Cd₂In₂O₅ [R3m, #160] (temperature: 300, mass of: O, mass: 26.9) was studied in Boltzmann equation in r2SCAN, with O's mass set to 26.9, where its average lattice thermal conductivity at 300 K (BTE, r2SCAN) with the atomic mass of one element changed equals 4.78 W/m·K, its r2SCAN Boltzmann-transport lattice thermal conductivity κl along the best-conducting direction at 300 K after mass substitution on one element equals 5.34 W/m·K, its lattice thermal conductivity along the least conductive direction at 300 K (BTE, r2SCAN, one element's atomic mass modified) equals 3.67 W/m·K, its κL,max/κL,min at 300 K (r²SCAN, BTE, mass of one element modified) equals 1.45, its isotopically pure average lattice thermal conductivity at 300 K (r2SCAN, BTE, one element's mass changed) equals 4.81 W/m·K and its average frequency-normalised phonon broadening at 300 K from Boltzmann transport in r2SCAN with a modified mass for one element equals 2.90 %.